{"formula": "thermal ALD of HfSi on Si-terminated HfSi(210) (axes b < c < a) from Hf(N(CH₃)₂)4, then SiH₂I₂", "case": "doses: 10 Pa for 2 s then 100 Pa for 10 s, with 5 s purges", "xc": "a mean-field microkinetic model on rev-vdW-DF2 (worse than guessing on published processes)", "remark": "this model missed its lab check; growth from the precursor alone may be false; the model has no sink for the precursor's carbon, so any that stays limits growth; some by-products' volatility is assumed; saturation is unsure, as dense layers rebuild the surface; no growth of HfSi, with solid C favoured; that may be false, as this functional puts deposition too far uphill; the precursor alone deposits more if its residues can form a compound; not yet steady", "net growth per cycle (GPC) of Hf at 300 °C [atoms/nm²]": 0.017, "net growth per cycle (GPC) of Si at 300 °C [atoms/nm²]": 0.034}